DFT results

O vacancy with added N near the amorphous SiO2/amorphous InGaZnO4 interface (model 2), distance from interface 1 into the amorphous InGaZnO4: 6.6 Å by HSE (remark: one site in one model; a metastable level; the glass itself may hold the carrier; a nearby site is lower; a lower state of another sort isn't counted; includes a wider rearrangement of the stack; this method missed its lab check) → transition level above valence band of amorphous InGaZnO4 (+2/+1) 1.64 eV